Compound  Space group  System  Method  Remark  Result
cubic Co21Mn2B6  Fm-3m  under biaxial strain of +1.5% in the (001) plane, other dimensions fixed  PET-OMat-S (machine-learned potential)  -  strain energy per atom 5.800 meV per atom; mean in-plane stress (negative in compression) 6.140 GPa
triclinic C4H5NO4Se  P-1  +0.8% strain applied along the [010] axis  MACE-MPA-0+D3(BJ) (machine-learned potential)  doubtful: a label or description may not fit the structure that was computed  strain energy per atom 0.045 meV per atom; σ (uniaxial, tension positive) 0.206 GPa
GaSc2N3  Cmcm  +1.5% biaxial strain in the (100) plane  PET-OMAD-S+D3(BJ) (machine-learned potential)  -  strain energy per atom 4.434 meV per atom; mean in-plane stress (negative in compression) 3.869 GPa
cubic CoCa8  Fm-3m  -0.75% strain applied along the [110] axis  DFT-r2SCAN  -  strain energy per atom 0.199 meV per atom; σ (uniaxial, tension positive) -0.234 GPa
scheelite-type lutetium orthovanadate  I41/a  +0.8% strain applied along the [100] axis  PET-OMat-S (machine-learned potential)  -  strain energy per atom 0.373 meV per atom; σ (uniaxial, tension positive) 1.299 GPa
monoclinic zirconium triselenide  P21/m  +0.8% strain applied along the [001] axis  GFN1-xTB (tight binding)  doubtful: it relaxed to a cell whose proportions differ from the given one's by over 8%  strain energy per atom 0.207 meV per atom; σ (uniaxial, tension positive) 0.354 GPa
D019 WIr3  P63/mmc  +2.25% shear strain between [11-20] and [1-100]  PET-OMat-S (machine-learned potential)  -  strain energy per atom 4.212 meV per atom; stress in shear 4.336 GPa
orthorhombic Au3Zr  Pmmn  under biaxial strain of +3% in the (010) plane, other dimensions fixed  EAM (force field)  doubtful: it relaxed to a cell whose proportions differ from the given one's by over 8%  strain energy per atom 29.00 meV per atom; mean in-plane stress (negative in compression) 7.456 GPa
monoclinic Al4In2PSb5  Cm  under biaxial strain of -2.4% in the (001) plane  MACE-MPA-0 (machine-learned potential)  -  strain energy per atom 11.69 meV per atom; mean in-plane stress (negative in compression) -2.658 GPa
orthorhombic Ge4SeTe3  Pmc21  under biaxial strain of +1.5% in the (001) plane  rev-vdW-DF2  -  strain energy per atom 3.903 meV per atom; mean in-plane stress (negative in compression) 1.538 GPa
laitakarite (Bi4Se3)  R-3m  +1% biaxial strain in the (10-10) plane  CHGNet 0.3.0+D3(BJ) (machine-learned potential)  -  strain energy per atom -0.205 meV per atom; mean in-plane stress (negative in compression) -0.200 GPa
α-lead(II) oxide  -  +2.25% shear, axes [100] and [001]  vdW-DF-cx  -  strain energy per atom 0.562 meV per atom; stress in shear 0.360 GPa
MoCuAl2  P4/mmm  -1.2% biaxial strain in the (100) plane  PET-MAD-S 1.6 (machine-learned potential)  -  strain energy per atom 2.808 meV per atom; mean in-plane stress (negative in compression) -2.957 GPa
η2-AlCu  C2/m  +2.25% biaxial strain in the (001) plane  BLYP  doubtful  strain energy per atom 8.634 meV per atom
trigonal Hf6NO  P-3  under biaxial strain of +2% in the (0001) plane  PET-MAD-S 1.6 (machine-learned potential)  -  strain energy per atom 12.38 meV per atom; mean in-plane stress (negative in compression) 5.611 GPa
rhombohedral Al4Ga3P6As  R3m  under biaxial strain of +3.6% in the (0001) plane, other dimensions fixed  DFT-r2SCAN  -  strain energy per atom 33.72 meV per atom; mean in-plane stress (negative in compression) 6.755 GPa